Computed values

CdHg2Te3 (space group Cc, No. 9) by r2SCAN+SOC (remark: The undoped crystal's own electrons and holes change the coefficient by 10 μV/K or more up to 10¹⁹ per cm³ at 300 K, up to 10¹⁹ at 600 K and up to 10²⁰ at 900 K, and the second set's often at heavier doping and lower temperature too. Those values, of which some even have their sign reversed, hang on the gap, and on giving electrons and holes the same relaxation time. r2SCAN can close a real gap. HSE06 gives these bands a gap of 0.18 eV) => Seebeck coefficient S of the undoped material in its most conductive direction at room temperature -67 uV/K, Seebeck coefficient S of the undoped material in its most conductive direction at 600 K -63 uV/K, Seebeck coefficient S of the undoped material in its most conductive direction at 900 K -58 uV/K, Seebeck coeff. (intrinsic, 2nd most conductive direction, 300 K) -67 uV/K, Seebeck coeff. (intrinsic, 2nd most conductive direction, 600 K) -63 uV/K, Seebeck coeff. (intrinsic, 2nd most conductive direction, 900 K) -57 uV/K